Simulation summary

Mg on Al's site in GaAl7O12 (R-3) (site 18f at 0.0 0.5 0.15, in the growth that favours it most) was studied in r2SCAN with HSE06 band edges (remark: further charges may be stable), where its E_form at the VBM (q = +1) equals 2.42 eV, its E_form at the VBM (q = 0) equals 2.11 eV and its E_form at the VBM (q = -1) equals 3.69 eV. Within r2SCAN+rVV10 with HSE06 band edges, interstitial Se in zinc-blende MgSe (F-43m) (in the growth that favours it most) is found to have an E_form at the VBM (q = +3) of 1.37 eV, an E_form at the VBM (q = +2) of 0.70 eV, an E_form at the VBM (q = +1) of 0.86 eV, an E_form at the VBM (q = 0) of 1.54 eV, an E_form at the VBM (q = -1) of 5.51 eV and an E_form at the VBM (q = -2) of 8.47 eV.